DFT results

Crystal & Space group & Case & Method & Remark & Energy of substitution [eV] \\
\hline
La$_{3}$Pd$_{4}$ & R$\bar{3}$ & Ba$_\text{La}$, 1/12 substitution & rev-vdW-DF2 & doubtful: it includes the strain energy of another functional's geometry & 0.84 \\